DFT results

Ca₄PCl₅ (C2/m), uniaxially strained by -1% along [100]
functional: PBEsol
lowest optical phonon at the zone centre (negative if imaginary): 56.36 cm⁻¹
mean electronic relative permittivity: 3.663
long-wavelength refractive index (mean over directions): 1.914